Compound	Symmetry	Case	measured	Method	Remark	Result
gas-phase dissociative electron attachment e⁻ + Rh(dmae) → Rh⁻ + dmae	-	dmae: 2-dimethylaminoethoxo	-	B2GP-PLYP-D3(BJ)//ωB97X-D3(BJ)	not checked against measurements; a ground state's spin is unsure; an atom's spin-orbit lowering may be too small	thermodynamic threshold energy at 0 K 2.38 eV
amorphous Al2O3 film on amorphous InGaZnO4	-	model's only O atom bonded to three Al and one In in the amorphous Al2O3 in a stack	-	PBEsol on HSE06 geometries	atoms' shifts narrowly missed their lab check; one small model of the interface; the band offset between the layers probably has the wrong sign	initial-state ΔEB(O 1s) relative to the mean EB inside amorphous InGaZnO4 -0.90 eV
oxygen vacancy near the a-HfO2/a-InGaZnO4 interface	-	0.7 Å into the amorphous InGaZnO4 from interface 1, at a site bonded to 1 Hf + 1 In + 1 Zn, Fermi level at the VBM of amorphous InGaZnO4, against O2 molecules	-	r2SCAN	one site in one model; not checked against measurements	E^f (q = 0) 4.15 eV
Ni2Al3	P-3m1	-	a = 4.04 Å (δ, hP5)	r2SCAN	-	a 4.002 angstrom; c-axis lattice parameter 4.866 angstrom
low-density amorphous InGaZnO4 (5.24 g/cm³)	-	Zn atom (bonded to 4 O; 3.28 Å from the defect) at interstitial H (charge -1; as a hydroxyl; nearest metals Zn at 2.7 Å, In at 2.7 Å, Ga at 3.0 Å, Ga at 3.1 Å and In at 3.2 Å)	-	LAK on r2SCAN geometries	such values missed their lab check; a learned potential made the glass; metals trap two of the electrons, and in HSE06 such forms are almost never as stable as charge +1; includes a lasting rearrangement of the glass	⁶⁷Zn NQCC (C_Q) 35.6 MHz
rutile GeO2	P42/mnm	Cl on O's site, charge +1, no free-carrier scattering, 1e20 defects/cm³	-	HSE06 (partly with r2SCAN force constants) + T-matrix and Boltzmann transport	the same calculation in r2SCAN missed its lab check on dopants that give free carriers; rough, as an atom is too loosely held to be harmonic	average defect scattering rate of 1.5 THz phonons from mass contrast alone 0.011 ns⁻¹; average defect scattering rate of 2 THz phonons from mass contrast alone 0.035 ns⁻¹; average defect scattering rate of 3 THz phonons from mass contrast alone 0.18 ns⁻¹; average defect scattering rate of 4 THz phonons from mass contrast alone 0.60 ns⁻¹; average defect scattering rate of 6 THz phonons from mass contrast alone 11 ns⁻¹; average defect scattering rate of 8 THz phonons from mass contrast alone 28 ns⁻¹
amorphous ternary oxide containing gallium and zinc in a mole ratio of 2 to 1	-	Zn atom (neighbours O at 1.94, 1.98, 2.05, 2.22 and 2.27 Å; nearest metal Ga at 3.12 Å; 3.34 Å from the defect) at an O vacancy holding one H (charge 0; as H on metal; the missing O was bonded to 2 Ga and 1 Zn; nearest metals Ga at 1.6 Å, Ga at 1.8 Å, Zn at 2.1 Å, Ga at 3.2 Å and Ga at 3.3 Å)	-	LAK on r2SCAN geometries	a learned potential made the glass; this form is never the stable one in HSE06	s-orbital spin population in the atom's PAW sphere 0.003 electrons; α minus β p-electron population in the atom's PAW sphere 0.003 electrons; d-projected spin population within the atomic PAW sphere 0.004 electrons
ReO3Cl⁻(g) → ReO3⁻(g) + Cl(g)	-	-	-	ωB97M-V//ωB97X-D3(BJ)	not checked against measurements	dissociation energy D_0 2.55 eV
dissociative electron attachment to gas-phase SiF3(OCH2CF3) forming OCH2CF3⁻ and SiF3	-	-	-	B2GP-PLYP-D3(BJ)//ωB97X-D3(BJ)	not checked against measurements	thermodynamic threshold energy at 0 K 2.88 eV
peroxide O-O bond arising from self-trapping of holes (net charge +2) in amorphous In-Ga-Zn-O with [In]:[Ga]:[Zn] = 2:1:2	-	charge +2, as a peroxide ion, with O bonded to Zn at 1.95 Å, Zn at 1.98 Å, In at 2.42 Å, and O bonded to In at 2.19 Å, In at 2.21 Å, Zn at 2.50 Å	-	r2SCAN	a learned potential made the glass; the holes would rather be in the valence band	internuclear separation of the bonded O–O pair 1.520 angstrom; highest harmonic frequency from a partial Hessian of the defect atoms only 834 cm-1; avg. Bader charge per atom of that O -0.72 e
Al3Zr	I4/mmm	Zr self-interstitial (Zr_i), in an open site, not as a dumbbell, lowest such form found, D023 structure	-	r2SCAN + dilute-defect thermodynamics with r2SCAN vibrations	not checked against measurements	base-10 logarithm of the equilibrium number of defects per lattice site at 400 °C in the stoichiometric compound -26.3; log10 ceq (per lattice site) at 400 °C, Al-rich by 0.2 at.% -34.9; log10 ceq (per lattice site) at 400 °C, Zr-rich by 0.2 at.% -19.3
Ta	Im-3m	surface step with line direction [1-11] on the (110) plane, unreconstructed, one layer high	-	RPBE on rescaled PBEsol geometries	not checked against measurements; not resolved from the numerical error	step-step repulsion strength A (energy per length A/w² at step spacing w) 405 meV Å